Simulation summary

Compound; Space group; Case; Theory; Result; measured
SrCa5Mn2As2F10; R-3m; -; r2SCAN+U; energy of formation -3.32 eV per atom; -
orthorhombic HfO2; Pnma; -; r2SCAN+rVV10; "density 10.17 g/cm³; cohesive energy 7.96 eV/atom"; "HfO2 (monoclinic, P21/c): cohesive energy = 7.6959 eV per atom (0 K); HfO2 (tetragonal, P42/nmc): density = 10 g/cm³ (high-temperature form)"
rhombohedral Al2GaAg; R-3m; -; the RPA on the volume (on r2SCAN's orbitals); volume by the RPA 16.88 Å³ per atom; -
cubic TcTaLaO6; F-43m; -; r2SCANh; volume 13.4 Å³ per atom; -
K7P3; R-3m; -; HSE06; theoretical least direct gap 0.53 eV; -
orthorhombic ZrBaSe2S; Pnma; -; r2SCAN+rVV10; volume 26.2 Å³ per atom; -
monoclinic VZrTbO6; P2/c; without spin polarization; r2SCAN; density 5.35 g/cm³; -
L12 PtFe3; Pm-3m; -; r2SCAN; "density 11.46 g/cm³; energy above competing phases 52 meV/atom; cohesive energy 5.07 eV/atom; states at Fermi level 0.93 per eV per atom"; -
orthorhombic Al2Fe; Fddd; without spin polarization; r2SCAN; theoretical least direct gap 0.83 eV; -
KFe4Sb12; Im-3; -; r2SCAN; theoretical band gap 0.00 eV; -
tetragonal Sr2Ge2Si; P41212; -; r2SCAN; net moment 0.00 μB per atom; -
ArSe2; C2/c; -; r2SCAN+rVV10; volume 33.6 Å³ per atom; -
cubic Ga2Nb4C; Fd-3m; -; r2SCAN; net moment 0.00 μB per atom; -
BiGeSe4; P-1; -; r2SCAN+rVV10; volume 30.0 Å³ per atom; -
rhombohedral BeAl3B6O16H3; R3m; -; r2SCAN; bulk modulus 220 GPa; -
monoclinic Mo3AlO6; C2/m; -; r2SCAN; "density 6.21 g/cm³; energy above competing phases 149 meV/atom; cohesive energy 5.85 eV/atom"; -
orthorhombic Ti2Hf2ScAuSrBa5O18; Imm2; -; r2SCAN; "shear modulus 100 GPa; Young's modulus 250 GPa"; -
orthorhombic CoO2H; Pmn21; -; r2SCAN+rVV10; "shear modulus 154 GPa; Young's modulus 380 GPa"; -
tetragonal Si2CO6; P42/mnm; -; r2SCAN+rVV10; volume 13.8 Å³ per atom; -
monoclinic FeCoLi4S4; Pc; -; r2SCAN; volume 17.2 Å³ per atom; -
RhTaO4; I41md; -; r2SCAN; net moment 0.00 μB per atom; -
BeBr2; Pca21; (010) surface; r2SCAN+rVV10; surface energy 0.10 J/m²; -
orthorhombic Ti2Y2Si3; Pnma; without spin polarization; r2SCAN; theoretical band gap 0.00 eV; -
NaYGe; P63/mmc; -; HSE06; theoretical band gap 0.00 eV; -